First-principles data

InCr₂VO₆ in R3 by HSE -> calculated bandgap 3.22 eV
BiCrNbO₆ in Cmm2 by r2SCAN+U -> E_hull 120 meV per atom, volumetric mass density 6.81 g/cm3, E_form (SOC) -2.119 eV atom⁻¹
Y₂OSe₂ in Ibam by r²SCAN -> B/G 2.29, v_l 5.00 km/s, sound velocity v_T (shear mode) 2.63 km/s, average sound speed v_avg 2.94 km/s, Debye temperature T_D 315 K, theoretical minimum κ_L 0.74 W/(m K)
CsMn(CN)₃ in Fm-3m by r²SCAN -> absorptive part of the interband relative permittivity at 3 eV 0.05, absorptive part of the interband relative permittivity at 5 eV 5.1
Cs₂NaGeSb₂ in Ibam by r2SCAN+rVV10 -> intraband plasma frequency 1.73 eV, root mean square (RMS) electron velocity on the Fermi surface 4.04 ×10⁵ m/s, product of electrical resistivity ρ and carrier mean free path λ 68.5 ×10⁻¹⁶ Ω m², plasma frequency along the direction where it is lowest 0.31 eV, ħω_p (max) 2.67 eV, figure of merit ρλ along the optimal transport axis 30.3 ×10⁻¹⁶ Ω m²
Sr₂Ga₃Al₄Si in P-4m2 by r²SCAN -> average partial charge on strontium by Bader partitioning 1.36 e, average partial charge on gallium by Bader partitioning -1.75 e, average partial charge on aluminum by Bader partitioning 1.07 e, average partial charge on silicon by Bader partitioning -1.72 e
ThI2Cl2 in C2/m by HSE -> calculated direct band gap 3.74 eV, bandgap calculated with spin–orbit coupling (SOC) 3.47 eV, calculated smallest direct gap including spin–orbit coupling (SOC) 3.50 eV
ZrNi6Al in P4/mmm by r²SCAN -> shear modulus 88.8 GPa, elastic modulus 231 GPa, Poisson's ratio 0.30, volumetric mass density 8.23 g/cm3, bulk modulus (K) 195 GPa, universal anisotropy index (5G_V/G_R + K_V/K_R − 6) 0.82
C₁₆H₂₀CoN₁₄S₂ in P-1 by r2SCAN+rVV10 -> stiffness matrix element C24 0.6 GPa, stiffness matrix element C25 -0.9 GPa, stiffness matrix element C26 1.9 GPa, stiffness matrix element C34 -8.5 GPa, stiffness matrix element C35 -4.6 GPa, stiffness matrix element C36 3.6 GPa
Fr₂GeS₄ in C2/m by r2SCAN+rVV10 -> formation energy per atom -0.97 eV atom⁻¹
CaYGaGe in Amm2 by r²SCAN -> 400–700 nm absorption cross section per volume of a sphere in water in the small-particle limit 14 μm²/μm³, 700–1350 nm absorption cross section per volume of a sphere in water in the small-particle limit 5.7 μm²/μm³
Bi₂Cu₅B₄O₁₄ in P-1 by r²SCAN -> B_0 65 GPa
CsLaSeS in R3m by r2SCAN+rVV10 -> E_hull 5 meV per atom, energy of cohesion 4.84 eV atom⁻¹, volumetric mass density 4.68 g/cm3
BaC₂S₂O₆F₆ in C2/c by r2SCAN+rVV10 shifted to the HSE06 gap -> direct-transition absorption onset at α = 1 × 10⁴ cm⁻¹ 8.62 eV, calculated excess of the optical onset over the energy gap 0.09 eV, direct-transition absorption onset at α = 10 × 10⁴ cm⁻¹ 9.27 eV, coefficient of direct absorption for 589 nm light 0.00 per μm, photovoltaic efficiency limit of a 0.5 μm film from direct optical transitions 0.0 %
La₃Ni₄P₄O₂ in I4/mmm by r²SCAN -> closest Ni–P contact distance 2.24 Å, closest La–O contact distance 2.35 Å, closest La–P contact distance 3.17 Å
Sc2Pt2CuZn in Ibam by r²SCAN -> hyperbolic bandwidth 0.00 eV, interband ε_2 averaged over 800–2500 nm 36
V3Mo2Fe in P4/mmm by r²SCAN -> formation energy per atom -0.10 eV atom⁻¹
Ti₅Cu in P-62m by r²SCAN -> optical dielectric constant (real part, 633 nm) -3.4, dielectric loss factor ε″ at 633 nm wavelength 29
Ba₇Ru₄O₁₅Cl₂ in R-3m by r²SCAN -> average partial charge on barium by Bader partitioning 1.61 e, average partial charge on ruthenium by Bader partitioning 1.90 e, average partial charge on oxygen by Bader partitioning -1.15 e, average partial charge on chlorine by Bader partitioning -0.84 e
CaGa₃(BO₃)₄ in R32 by r²SCAN -> Ca-3d N(E_F) per eV per Ca atom 0.036, Ga-4s N(E_F) per eV per Ga atom 0.003, Ga-4p N(E_F) per eV per Ga atom 0.006, B-2p N(E_F) per eV per B atom 0.009, O-2p N(E_F) per eV per O atom 0.33
BaSrCa₂Pt in P4/mmm by r²SCAN -> D(E_F) 0.66 per eV per atom
Mg₃NiO₄ in Cmmm by r2SCAN+U -> first-order pressure coefficient of the electronic gap 6.8 meV/GPa, calculated derivative of the band gap with respect to ln V -1.21 eV, calculated hydrostatic deformation potential of the lowest direct gap (dE/d ln V) -1.24 eV, log-log slope of magnetic moment versus volume -0.01, bulk modulus (K) 178 GPa
Ba₂Au₂SnAs in P-6m2 by r²SCAN -> electron occupation of the 5p subshell per barium atom 6.0, occupied Ba 5p band centre relative to E_F -13.62 eV, electron occupation of the 5d subshell per gold atom 9.7, occupied Au 5d band centre relative to E_F -4.51 eV, electron occupation of the 5s subshell per tin atom 1.7, occupied Sn 5s band centre relative to E_F -7.00 eV
Ho₂Rh₃Ge₅ in Ibam by r²SCAN -> electron occupation of the 5d subshell per holmium atom 2.1, occupied Ho 5d band centre relative to E_F -2.88 eV, electron occupation of the 4d subshell per rhodium atom 8.4, occupied Rh 4d band centre relative to E_F -3.15 eV, electron occupation of the 4s subshell per germanium atom 1.3, occupied Ge 4s band centre relative to E_F -9.26 eV
Ca₂Pd₂Pt₆P in Amm2 by r²SCAN -> intraband plasma frequency 3.48 eV, root mean square (RMS) electron velocity on the Fermi surface 4.67 ×10⁵ m/s, product of electrical resistivity ρ and carrier mean free path λ 20.0 ×10⁻¹⁶ Ω m², plasma frequency along the direction where it is lowest 2.23 eV, ħω_p (max) 4.45 eV, figure of merit ρλ along the optimal transport axis 12.8 ×10⁻¹⁶ Ω m²
Cs2AlP3O10 in P21/c by r²SCAN -> mean Bader basin volume V_Bader of Cs 37.5 Å^3, mean Bader basin volume V_Bader of Al 3.2 Å^3, mean Bader basin volume V_Bader of P 2.8 Å^3, mean Bader basin volume V_Bader of O 16.5 Å^3
C₄H₄CuN₃O₃ in Pnma by r2SCAN+rVV10 -> principal component of the electric field gradient at the copper site -6.17 ×10²¹ V/m², electric field gradient asymmetry η at the copper nucleus 0.73, absolute value of eQV_zz/h at the copper nucleus 32.8 MHz, highest Cu NQR frequency 17.8 MHz
BiAlSe₃ in Ama2 by r2SCAN+rVV10 -> principal component of the electric field gradient at the bismuth site -3.99 ×10²¹ V/m², electric field gradient asymmetry η at the bismuth nucleus 0.71, absolute value of eQV_zz/h at the bismuth nucleus 40.7 MHz, highest Bi NQR frequency 6.50 MHz, principal component of the electric field gradient at the aluminum site -2.03 ×10²¹ V/m², electric field gradient asymmetry η at the aluminum nucleus 0.43
Rh₃Cu₄ in I4/mmm by r²SCAN -> volume per atom 12.6 Å³ per atom
Co₅IrGa₆ in Cmmm by r²SCAN -> local magnetic moment on Ir -0.04 μ_B
Mg2Ni3O8 in C2/m by r2SCAN+U -> stiffness matrix element C44 107 GPa, stiffness matrix element C55 55.8 GPa, stiffness matrix element C66 39.4 GPa, stiffness matrix element C15 18.5 GPa, stiffness matrix element C25 -12.0 GPa, stiffness matrix element C35 -59.2 GPa
Zr₄Ni₂S in C2/m by r²SCAN -> 400–700 nm absorption cross section per volume of a sphere in water in the small-particle limit 16 μm²/μm³, 700–1350 nm absorption cross section per volume of a sphere in water in the small-particle limit 4.8 μm²/μm³